Task: estimate the DFT-HSE06 result for Sn on a lattice site complexed with Te on a lattice site in silicon (Si) (ground-state structure at each charge state q) (remark: a charge isn't stable at this strain).
Answer: ΔE_f at +2% biaxial strain in the (001) plane, lowest-energy defect orientation, q = 0 -421 meV